Calculated properties

DFT-PBE gives MoTaCN (P3m1, #156) a lattice constant a of 2.935 Å, a lattice constant c of 5.786 Å, a density of 11.66 g/cm³, a mean distance to the nearest neighbour of 2.199 Å and a shortest distance between two atoms of 2.184 Å.
DFT-PBE predicts that a neutral Zn vacancy (site 4 of 4) in MgZn4O5 (R3m) (30-atom cell) (remark: doubtful: the moment doesn't fit the electron count, so bands are partly filled on this k-mesh) has a net spin moment of the cell of 1.752 μB and a largest spin moment on one atom of 0.324 μB.
MACE-MPA-0 (machine-learned potential) predicts that ordered In0.5Ga0.5P0.25Sb0.75 (Cm, #8) has a volume of 30.4 Å³/atom.
EAM (force field) gives the (101) C16 NiZr2 surface (10.2 Å thick) a surface energy of 1.90 J/m2.
HSE06@PBE gives a two-dimensional structure of ordered WSe1.5Te0.5 (remark: doubtful) an ionization potential of 4.92 eV.
DFT (LDA) predicts that a two-dimensional structure of TaHfSe4 (C2/m, #12) (thickness of 4 layers) has a density of states within about 0.2 eV of the Fermi level of 0.352 states/eV per atom.
DFT-PBE predicts that the (110) Heusler SnMnNi2 surface (Fm-3m, #225) (8.6 Å thick) has a magnetic moment of 1.10 μB/atom.
PET-MAD-S 1.6 (machine-learned potential) predicts that ordered NaCl0.6Br0.4 (C2/m, #12) has a volume of 23.7 Å³/atom.
DFT (r2SCAN) gives a neutral H_i center in benitoite-type TiBaSi3O9 (calculated in a cell of 28 atoms) a net spin moment of the cell of 1 μB and a largest spin moment on one atom of 0.673 μB.
DFT-PBEsol predicts that a neutral V_C center (next to 1 Nb and 5 Ta) in NbTa2C3 (I4/mmm, #139) (calculated in a cell of 30 atoms) has a density of states within about 0.4 eV of the Fermi level of 0.366 states/eV per atom.
HSE06@PBE gives HfZrO4 (Pmmn) a calculated band gap of 6.21 eV.
DFT-PBEsol predicts that a two-dimensional structure of Bi4Sb2Te7S2 has a hole mass (harmonic mean over directions) of 0.258 m_e and an energy of mixing from Bi4Sb2Te9 and Bi4Sb2S9 as such sheets of 16.64 meV/atom.
rev-vdW-DF2 gives a neutral V_S center in ordered W0.5Mo0.5S0.5Te1.5 (P3m1, #156) (+2.4% biaxial epitaxial strain on (0001) (ordered-phase indexing), 24-atom simulation cell) a calculated gap between filled and empty levels of 0.000 eV.
PBE0@PBE gives a two-dimensional structure of ordered CdI0.25Br1.25Cl0.5 (remark: doubtful) an ionization potential of 7.94 eV.
DFT-PBE predicts that Au substituting for Co (next to 6 Co and 6 Cu) in Co2CuAg (P-6m2) (25% Au) (remark: doubtful) has a net spin moment of the cell of 4.946 μB.
DFT-PBE gives the (11-20) ordered YSc0.5In0.5N2 surface (R-3m, #166) (5.0 Å thick) a calculated smallest direct gap of 0.339 eV.
CHGNet 0.3.0 (machine-learned potential) predicts that the (10-10) NiAs-type chromium monotelluride surface (10.7 Å thick) has a surface energy of 0.16 J/m2.
DFT-PBE gives a Sn_Ti center in a sheet of titanium(III) chloride (12.5% Sn-doped) a calculated widest gap near the Fermi level of 1.232 eV and a calculated gap between filled and empty levels of 0.056 eV.
DFT-PBE predicts that a two-dimensional structure of gallium(II) sulfide has an ionization potential of 6.27 eV.
r2SCAN+rVV10 gives a Zn_Al center (next to 4 N) in Al2Ga4N5P (P3m1, #156) (on 1 of 8 sublattice sites) a substitution energy of 2.06 eV.
DFT (LDA) gives the (100) Si5C surface (I-4m2, #119) (H-terminated 3.6 Å slab) an electron affinity of 3.40 eV.
DFT (LDA) gives the (010) surface of Ge5SSeTe3 (Cm) (8.2 Å film) an electron affinity of 4.21 eV.
DFT-PBEsol gives a neutral V_Al center in fluorite-type platinum dialuminide (Fm-3m, #225) (Pt-rich environment, 24 atoms per supercell) a formation energy of 1.29 eV.
MS2 predicts that the (110) antifluorite lithium selenide surface (12.8 Å thick) has an electron affinity of 1.76 eV.